According to r²SCAN, perovskite GdNiO3 (space group Pnma, No. 62) has a density of 8.16 g/cm³, an energy above competing phases of -68 meV/atom and a cohesive energy of 5.90 eV/atom.
At the HSE06+D3 level, Dy2Mg2NiCuBi4 (space group R3m) shows a formation energy of -0.6 eV/atom.
According to r2SCAN+U, YFe2O5 (space group Pbam, No. 55) (element: O) has an energy of a vacancy of O in a face of 0.80 eV.
At the r²SCAN level, Sc3Sb2Se (space group Immm, No. 71) shows a shear modulus of 46 GPa and a Young's modulus of 115 GPa.
At the r²SCAN level, a ZnRe3N6(0001) slab (space group P63/mcm, No. 193) shows a work function of 5.0 eV.
At the r²SCAN level, Lu27In7ZrN35 (space group P3, No. 143) shows a volume of 14 Å³/atom.
According to r²SCAN, an Y3Pt(010) slab (space group Pnma, No. 62) (remark: on (010), next to Y) has a barrier to splitting adsorbed CH4 in r2SCAN of 0.66 eV, a barrier to splitting gaseous CH4 in r2SCAN of 0.51 eV, an energy of CH4's fragments side by side in r2SCAN of -1.31 eV and a transition-state energy for splitting CH4 in r2SCAN of 0.51 eV.
According to GGA-PBEsol, MgSc2O4 (space group Fd-3m, No. 227) has a volume of 12 Å³/atom.
According to r²SCAN, a Ho2Rh12As7(02-21) slab (space group P-3, No. 147) has a surface energy of 1.4 J/m2.
According to HSE06, RbLi2Bi3Te3S3 (space group C2/m, No. 12) has a calculated least direct gap of 1.96 eV and a calculated band gap with spin-orbit coupling of 1.07 eV.
According to r2SCAN+rVV10, a Rb3AuSe2(10-10) slab (space group R-3c, No. 167) has a surface energy of 0.3 J/m2.
At the r2SCAN+U level, Rh2Th2O7 (space group Fd-3m, No. 227) shows a bulk modulus of 211 GPa.